DFT results

Within GLLB-SC, Nowotny–Juza MgLiAs (110) (4.4 Å film) is found to have a calculated min. direct gap of 3.669 eV.
Within vdW-DF-cx, Sn2HfS5Se [P3m1] is found to have a calculated largest E_g near the Fermi energy of 0.767 eV and a calculated HOMO-LUMO gap of 0.767 eV.